First-principles data

yttrium scandium arsenide (YSc2As3) (space group I4/mmm) was studied in r²SCAN, where its density of states within about 0.2 eV of the Fermi energy equals 0.093 states/eV per atom.
intermetallic Sr3PtIn3Sn2 (space group P-62m) (+1% uniaxial strain along [0001], other dimensions held) was studied in LDA, where its density of states within about 0.2 eV of the Fermi energy equals 0.404 states/eV per atom.
molybdenum platinum sulfide (Mo2PtS6) (space group P-3m1) was studied in HSE06, where its density of states within about 0.2 eV of the Fermi energy equals 0.148 states/eV per atom.
intermetallic TaAgCu (space group P4/nmm) was studied in r²SCAN, where its density of states within about 0.2 eV of the Fermi energy equals 0.400 states/eV per atom.
intermetallic Ti2Ag3 (space group I4/mmm) was studied in LDA, where its density of states within about 0.2 eV of the Fermi energy equals 1.117 states/eV per atom, its spin polarization around the Fermi energy equals -0.25 % and its largest local magnetic moment (spin contribution) equals 0.564 μ_B.
Ge2HgS2Te (space group P-3m1) (at 1.5 GPa) was studied in LDA (VWN), where its density of states within about 0.2 eV of the Fermi energy equals 0.203 states/eV per atom.
Within LDA, intermetallic MnPt3Ni4 (space group P4/mmm) (remark: not the ground state; doubtful: the cell isn't fully relaxed) is found to have a density of states within about 0.2 eV of the Fermi energy of 1.521 states/eV per atom, a spin polarization around the Fermi energy of -13.84 %, an isotropic shear modulus μ (Hill approximation) of 97.92 GPa, an aggregate Young's modulus Y (VRH) of 239.2 GPa, a C11 of 255.4 GPa and a C12 of 20.09 GPa.
Within vdW-DF3-opt1, nickel selenide (Ni2Se3) (space group R-3) is found to have a density of states within about 0.2 eV of the Fermi energy of 0.604 states/eV per atom.